Simulation summary

[r²SCAN+rVV10] α-cristobalite SiO2(101) with 4.9 single silanols per nm², band of the bend of OH bonded to Si (mixed with the Si-O stretch of OH bonded to Si; the higher in wavenumber of 2 such; one mode per cell) at the reacting site before the step O-HfCl3* + iPrOH → O-HfCl2(OiPr)* + HCl (earlier: HfCl4 binds at O-H and loses Cl as HCl), 1.6 nm² cell (remark: such values missed their lab check in r2SCAN+rVV10): harmonic frequency = 911 cm-1
[r²SCAN+rVV10] hydroxylated m-HfO2(-111) (2.3 terminal OH and 2.3 μ-OH per nm²), band of the bend of OH bonded to two Hf (the higher in wavenumber of 2 such; one mode per cell) at the reacting site before the step O-H* + GaEt3 → O-GaEt2* + C2H6, lateral cell size 1.3 nm² (remark: such values missed their lab check in r2SCAN+rVV10): harmonic frequency = 1088 cm-1, harmonic frequency ω of the deuterated analog (D for H) = 789 cm-1
[r²SCAN+rVV10] H-terminated Si(001)-(2×1), band of the bend of SiH bonded to two Si and Sn (the higher in wavenumber of 2 such; one mode per cell) at the reacting site after the step H* + H* → H2(g) (at neighbouring atoms of two dimers in one row (Si-H and Sn-H)), lateral cell size 2.4 nm² (remark: the product may have lower forms): harmonic frequency = 627 cm-1, harmonic frequency ω of the deuterated analog (D for H) = 463 cm-1
[rev-vdW-DF2] α-Al2O3(0001) (hydroxylated, bridging OH: 15.3 nm⁻²), band of the bend of OH bonded to two Al and Zn (the 2nd highest in wavenumber of 3 such; one mode per cell) at the reacting site after the step O-SiMe3* + ZnEt2 → O-ZnEt* + SiMe3Et (earlier: SiMe3(NMe2) binds at O-H and loses NMe2 as HNMe2), lateral cell size 1.4 nm² (remark: such values missed their lab check in r2SCAN+rVV10; the product may have lower forms): harmonic frequency = 1012 cm-1
[HSE06 at r²SCAN's lattice] ZB InP, Cd-for-In substitution complexed with P on the In site, charge +1, Cs symmetry, local vibrational mode: the 2nd highest of 9 found about its light atoms (remark: further local modes may be missing): harmonic vibrational frequency (64-site supercell, single k-point) = 397 cm-1
[DFT-r2SCAN] cubic CdTe, Te monovacancy complexed with a H interstitial, charge -1, C2v symmetry, local vibrational mode: the 3rd highest of 3, a bend or wag of H across its bonds to Cd and Cd (remark: the cell may be too small): harmonic vibrational frequency = 483 cm-1, harmonic vibrational frequency (64-site supercell, single k-point) = 477 cm-1, wavenumber ν̃ in the harmonic approximation for ²H on the defect's H site = 343 cm-1
[rev-vdW-DF2] clean Mo(110), band of the symmetric Mo-B stretch of B bonded to four Mo (one mode per cell) at the reacting site after the step BH3 → BH2* + H*, lateral cell size 1.1 nm² (remark: such values missed their lab check in r2SCAN+rVV10; the product may have lower forms): harmonic frequency = 523 cm-1
[r²SCAN+rVV10] β-Si3N4(0001) with 6.0 OH and 6.0 NH per nm², band of the bend of NH bonded to two Si (the higher in wavenumber of 2 such; one mode per cell) at the reacting site before the step O-H* + SiMe3(NMe2) → O-SiMe3* + HNMe2, 1.5 nm² cell (remark: such values missed their lab check in r2SCAN+rVV10): harmonic frequency = 1192 cm-1, harmonic frequency ω of the deuterated analog (D for H) = 999 cm-1
[DFT-r2SCAN] wurtzite GaN, B-for-Ga substitution complexed with a Mn-for-Ga substitution, charge 0, C1 symmetry, local vibrational mode: the 5th highest of 9, mostly of atoms other than the defect's B, in a phonon gap (remark: its lab check passed, but had no case like this): harmonic vibrational frequency = 502 cm-1, harmonic frequency with ¹⁵N substituted for a nearby ¹⁴N atom = 495 cm-1
[rev-vdW-DF2] anatase TiO2(101), bare, band of the Mo-O stretch of O bonded to Mo (one mode per cell) at the reacting site after the step MoO2Cl2 → MoO2Cl* + Cl*, lateral cell size 1.2 nm² (remark: such values missed their lab check in r2SCAN+rVV10; the product may have lower forms): harmonic frequency = 1005 cm-1
[r²SCAN+rVV10] a-InGaZnO4 with 6.9 surface OH sites per nm², band of the skeletal bend at Al bonded to four O (mixed with the Ga-O stretch of O bonded to Al, Ga and Zn; the higher in wavenumber of 2 such; one mode per cell) at the reacting site after the step O-AlMe(OiPr)* + H2O → O-Al(OH)(OiPr)* + CH4 (earlier: AlMe2(OiPr) monomer binds at O-H and loses Me as CH4), lateral cell size 1.2 nm² (remark: such values missed their lab check in r2SCAN+rVV10; one small patch, and a learned potential made the glass; the product may have lower forms; less sure, as it couples to atoms that were held): harmonic frequency = 537 cm-1, harmonic frequency ω of the deuterated analog (D for H) = 539 cm-1
[DFT-PBEsol] Ru(0001) with hcp-site O at one-quarter-monolayer coverage in a (2×2) arrangement, band of the symmetric In-C stretch of CH3 bonded to In (one mode per cell) at the reacting site after the step InMe3 → InMe2* + Me*, lateral cell size 1.0 nm² (remark: such values missed their lab check in r2SCAN+rVV10; another conformer than in r2SCAN+rVV10; the product may have lower forms): harmonic frequency = 476 cm-1